Q: What does LDA give for hexagonal CdSe?
A: The cell length a is 4.241 Å, the lattice parameter c is 6.932 Å, the crystallographic density D_x is 5.888 g cm⁻³, the average distance from each atom to its closest neighbor is 2.597 Å and the minimum nearest-neighbour distance is 2.597 Å.
When it is measured, a = 4.309 Å (wurtzite, table headed low temperature) and the density is 5.66 g/cm³ (cadmoselite, wurtzite type, X-ray density).